Calculated properties

Calculations on C26H24N2NiO2S4 (P-1) with hybrid DFT (HSE06) yield a calculated band-gap energy of 3.37 eV.
Calculations on clathrate-II CsNa₂Si₁₇ with DFT (r2SCAN) yield an unscreened Drude ħω_p of 2.11 eV, a lowest volume plasmon energy E_p of 15.21 eV, a solar absorptance α_s (opaque) of 62 %, a light transmittance τ_v of a 10 nm layer of 64 % and an avg. Im ε_inter for λ from 800 to 2500 nm of 14.
With DFT (r2SCAN), we obtain for Tm3Cu4Ge4 (Immm) a shortest Cu–Ge bond length of 2.45 Å and a shortest Tm–Ge bond length of 2.89 Å.
Calculations on Sc₂Pd₉Sb (P4/mmm) with DFT (r2SCAN) yield a R at λ = 450 nm of 65 %, a R at λ = 550 nm of 57 %, a R at λ = 633 nm of 55 % and a R at λ = 650 nm of 55 %.
Calculations on VMoMn₄ (C2) with DFT (r2SCAN) yield a plasma frequency ω_p of 1.42 eV, a v_F,rms of 1.24 ×10⁵ m/s, a ρλ of 32.7 ×10⁻¹⁶ Ω m², a lowest Drude plasma frequency of 1.19 eV, an ω_p,max of 1.65 eV and a product of resistivity and electron mean free path along the most favourable axis of 25.2 ×10⁻¹⁶ Ω m².
Calculations on Y₄Ru₃Cu (P4/mmm) with DFT (r2SCAN) yield an interband ε_2 at 3 eV of 10 and an interband ε_2 at 5 eV of 9.7.
With DFT (r2SCAN), we obtain for BaAu₁₂Al₆ (R3̄m) a principal component of the electric field gradient at the barium site of -7.61 ×10²¹ V/m², a Ba-site field-gradient asymmetry parameter of 0.00, an absolute value of eQV_zz/h at the barium nucleus of 43.4 MHz, a highest zero-field quadrupole resonance frequency of the Ba nuclei of 21.7 MHz, a principal component of the electric field gradient at the aluminum site of 1.06 ×10²¹ V/m² and an Al-site field-gradient asymmetry parameter of 0.58.
Calculations on C4H3N3O (Pna21) with r2SCAN+rVV10 yield a principal component of the electric field gradient at the oxygen site of 12.7 ×10²¹ V/m², an O-site field-gradient asymmetry parameter of 0.55, an absolute value of eQV_zz/h at the oxygen nucleus of 7.84 MHz and a highest zero-field quadrupole resonance frequency of the O nuclei of 2.23 MHz.